Calculated properties

a Ge dangling bond (backed by two O and one Ge) with added Cl near the interface of GeO2 on Ge(001) (model 2), 1.2 Å into the amorphous GeO2 from interface 1 | hybrid DFT (HSE06) (remark: one site in one model; the site was built around H, so may be tight; a lower structure may be missing; not checked against measurements) | passivation reaction energy (negative if exothermic) exchanging atoms with Cl2 molecules (Fermi level at mid-gap of Ge) -1.67 eV | passivation reaction energy (negative if exothermic) from HCl, releasing 1/2 H2 (Fermi level at mid-gap of Ge) -0.69 eV
a Ge dangling bond (backed by three Si) with added Cl near the interface of SiO2 on relaxed Si0.75Ge0.25(001), 0.6 Å into the Si0.75Ge0.25 from interface 2 | HISS (remark: one site in one model; the site was built around H, so may be tight; a lower structure may be missing; not checked against measurements) | passivation reaction energy (negative if exothermic) exchanging atoms with Cl2 molecules (Fermi level at mid-gap of Si0.75Ge0.25) -1.93 eV | passivation reaction energy (negative if exothermic) from HCl, releasing 1/2 H2 (Fermi level at mid-gap of Si0.75Ge0.25) -0.91 eV
O vacancy with extra Cl near the As-terminated In0.5Ga0.5As(001)/Al2O3 interface, a-Al2O3, 1.0 Å from interface 1 = upper As-terminated In0.5Ga0.5As(001) surface in contact with Al2O3 | DFT (r2SCAN) (remark: one site in one model; includes a wider rearrangement of the stack; not checked against measurements) | passivation reaction energy (negative if exothermic) exchanging atoms with Cl2 molecules (Fermi level at mid-gap of In0.5Ga0.5As) -1.10 eV | passivation reaction energy (negative if exothermic) from HCl, releasing 1/2 H2 (Fermi level at mid-gap of In0.5Ga0.5As) -0.13 eV
regular Si-Si bond with added 2 Cl near the interface of SiO2 on Si(001) (model 2), 1.9 Å deep in Si, measured from interface 1 | HISS (remark: one site in one model; its depth differs with its charge; not checked against measurements) | passivation reaction energy (negative if exothermic) exchanging atoms with Cl2 molecules (Fermi level at mid-gap of Si) -1.64 eV | passivation reaction energy (negative if exothermic) from 2 HCl, releasing H2 (Fermi level at mid-gap of Si) 0.40 eV
near-interface V_O–Cl defect in an a-HfO2/ML MoS2 stack, 1.1 Å deep in a-HfO2, measured from interface 1 | HSE06+D3(BJ) (remark: one site in one model; the defect moves or rebonds away from this site; a lower structure may be missing; not checked against measurements) | passivation reaction energy (negative if exothermic) exchanging atoms with Cl2 molecules (Fermi level at mid-gap of monolayer MoS2) -1.00 eV | passivation reaction energy (negative if exothermic) from HCl, releasing 1/2 H2 (Fermi level at mid-gap of monolayer MoS2) -0.03 eV